First-principles data

Mg(ClO2)2·6H2O (P42/nmc, No. 137) / r2SCAN+rVV10 / H 1s electron count per atom (filled states): 0.3 / H 1s-band center vs. VBM (occupied states): -7.90 eV / Cl 3p electron count per atom (filled states): 3.6 / Cl 3p-band center vs. VBM (occupied states): -5.39 eV / O 2p electron count per atom (filled states): 4.9 / O 2p-band center vs. VBM (occupied states): -4.17 eV
ZrV4Mo5 intermetallic (P4/mmm, No. 123) / r²SCAN / bulk modulus B_0: 210 GPa
CaAg4Ga2 intermetallic (P42/mnm, No. 136) / r²SCAN / reflectivity at 450 nm: 62 % / reflectivity at 550 nm: 67 % / reflectivity at 633 nm: 73 % / reflectivity at 650 nm: 73 %
lanthanum manganese aluminum germanide (LaMnAlGe2) (I-4m2, No. 119) / r²SCAN / elastic constant C11: 158 GPa / elastic constant C12: 42.9 GPa / elastic constant C13: 44.8 GPa / elastic constant C33: 128 GPa / elastic constant C44: 48.5 GPa / elastic constant C66: 68.1 GPa
strontium silver bismuth sulfide (Sr2AgBiS4) (P2/m, No. 10) / HSE06 / calculated energy gap: 1.83 eV
TaW8Mo3 (C2/m) / r²SCAN / interband contribution to ε_2 at 3 eV: 22 / interband contribution to ε_2 at 5 eV: 23
Pd6Sr2BAs (R-3m, No. 166) / r²SCAN / elastic constant C11: 144 GPa / elastic constant C12: 73.2 GPa / elastic constant C13: 92.3 GPa / elastic constant C33: 144 GPa / elastic constant C44: 41.0 GPa / elastic constant C14: -13.0 GPa
ScZr12Al3 intermetallic (P4/mmm, No. 123) / r²SCAN / V/N: 21.6 A^3/atom
C8H14Cl2Cu2N4S2 (P21/c, No. 14) / r2SCAN+rVV10 / formation enthalpy: -0.20 eV per atom
SrKAsO4 (P212121, No. 19) / r²SCAN / Bader partial charge averaged over K sites: 0.85 e / Bader partial charge averaged over Sr sites: 1.68 e / Bader partial charge averaged over As sites: 2.76 e / Bader partial charge averaged over O sites: -1.32 e
cobalt manganese telluride (Co2MnTe6) (C2/m, No. 12) / r2SCAN+rVV10 / ρλ along the worst axis: 56.7 ×10⁻¹⁶ Ω m² / degree of transport spin polarisation: 16 %
K5NaF6 (C2/m) / r²SCAN / K 3p electron count per atom (filled states): 6.0 / K 3p-band center vs. VBM (occupied states): -9.64 eV / F 2p electron count per atom (filled states): 5.8 / F 2p-band center vs. VBM (occupied states): -0.32 eV
Y6Ir2Sn (Immm) / r²SCAN / unscreened free-carrier plasma energy ħω_p: 1.70 eV / minimum unscreened ħω_p over polarizations: 1.41 eV / position of the lowest plasmon resonance: 13.14 eV / percentage of solar radiation absorbed by an opaque slab: 47 % / daylight transmittance of a 10 nm film: 26 % / spectral width of the hyperbolic regime: 0.00 eV
Pd2PtCu9 intermetallic (P4/mmm, No. 123) / r²SCAN / shear modulus G: 55.4 GPa / E-modulus: 150 GPa / negative ratio of transverse to axial strain: 0.36 / mass density: 10.9 g/cm3 / inverse volume compressibility: 175 GPa / universal elastic anisotropy (A_U): 1.3
K4US5 (I4) / r2SCAN+rVV10 / formation enthalpy: -1.47 eV per atom
lithium uranium plutonium selenide (Li4UPu3Se8) (R-3m, No. 166) / r²SCAN / magnetic polarization J: 0.54 T
PdPtZn3Sn2 intermetallic (P63/mmc, No. 194) / r²SCAN / interband contribution to ε_2 at 3 eV: 9.4 / interband contribution to ε_2 at 5 eV: 7.8
PbO2Br2 (C2/m, No. 12) / r2SCAN+rVV10 / smallest oxygen–oxygen separation d_min: 1.21 Å / shortest Pb–Br bond length: 3.03 Å
NpIn2Br4Cl2 (C2/m, No. 12) / r2SCAN+rVV10 / m_e*: 8.20 mₑ
zinc manganese oxide (Zn2MnO4) (P4322, No. 95) / r2SCAN+U shifted to the HSE06 gap / refractive index in the long-wavelength limit: 2.24 / high-frequency dielectric constant: 5.01 / 589 nm refractive index: 2.35 / long-wavelength refractive-index anisotropy: 0.021 / birefringence at 589 nm: 0.025 / Abbe number: 15
Ba3Mg7Ga4 intermetallic (C2/m, No. 12) / r²SCAN / wavelength at the reflectance minimum: 520 nm / reflectance at the dip: 54 %
Zr5Si3Sb (P63/mcm, No. 193) / r²SCAN / Zr 4d electron count per atom (filled states): 3.2 / occupied Zr 4d band center relative to the Fermi level: -2.02 eV / Si 3p electron count per atom (filled states): 3.0 / occupied Si 3p band center relative to the Fermi level: -2.62 eV / Sb 5s electron count per atom (filled states): 1.4 / occupied Sb 5s band center relative to the Fermi level: -10.52 eV
TaNb14W (Cmmm) / r²SCAN / average Bader volume of Ta: 18.6 Å^3 / average Bader volume of Nb: 17.6 Å^3 / average Bader volume of W: 21.4 Å^3
LiTmSn intermetallic (P63mc, No. 186) / r²SCAN / plasma frequency ω_p: 1.94 eV / root-mean-square Fermi velocity: 4.23 ×10⁵ m/s / ρ·λ: 59.0 ×10⁻¹⁶ Ω m² / lowest plasma frequency ω_p: 1.72 eV / maximum plasma energy ħω_p: 2.04 eV / figure of merit ρλ along the optimal transport axis: 55.8 ×10⁻¹⁶ Ω m²